We ran PBEsol ΔSCF on r²SCAN+rVV10 geometries on a surface Hf atom (bonded to 6 O and H; 1.7 Å below the adsorbate-free surface's top heavy atom) beside intact adsorbed Hf(NEt2)4 on OH-terminated m-HfO2(-111) (terminal OH: 2.3 nm⁻², bridging OH: 2.3 nm⁻²) (surface coverage 0.57 nm⁻²) (remark: its lab check passed, but had no case like this; at best metastable, as a reacted form is lower; less sure, as electrons probably drifted into a level that the hole pulls down; less sure for a transition metal in a compound) and found that its ΔBE(Hf 4f7/2) vs. the substrate peak is 0.02 eV.